Calculated properties

We ran DFT (r2SCAN) on the $\mathrm{N_{i}}$–$\mathrm{N_{i}}$ center in m-HfO$_2$ (charge +2, at a 3-fold site of O, C1 symmetry, local vibrational mode: the 2nd highest of 4) (remark: its lab check passed, but had no case like this) and found that its ¹⁴N → ¹⁵N isotope shift of the harmonic frequency with both defect N atoms substituted is -27.8 1/cm and its harmonic isotopic shift on replacing ¹⁶O with ¹⁸O at a site 1.31 Å from the defect's N is -19.1 1/cm.

When the $\mathrm{Sb_{Si}}$–$\mathrm{C_{i}}$ center in diamond cubic Si [Fd$\bar{3}$m] (charge +1, Cs symmetry, local vibrational mode: the 2nd highest of 3, mainly a stretch of Si-C) is calculated with DFT (r2SCAN), the harmonic isotopic shift Δν relative to ¹²C on ¹³C labeling of the defect's C atom is -28.1 1/cm and the Δω$_{harm}$ (²⁸Si→³⁰Si, one Si at 1.73 Å from defect C) is -6.7 1/cm.

We ran DFT (r2SCAN) on interstitial C next to interstitial C in 4H-SiC [P63mc] (4H polytype, charge +2, Cs symmetry, local vibrational mode: the 3rd highest of 4) and found that its change in harmonic wavenumber when both of the defect's carbon-12 atoms are replaced by carbon-13 is -14.3 1/cm.

We ran DFT (r2SCAN) on the $\mathrm{C_{Si}}$ defect in α-quartz SiO$_2$ [P3$_2$21] (charge 0, C2 symmetry, local vibrational mode: the 2nd highest of 6, in a phonon gap) (remark: its lab check passed, but had no case like this) and found that its harmonic isotopic shift Δν relative to ¹²C on ¹³C labeling of the defect's C atom is -11.4 1/cm.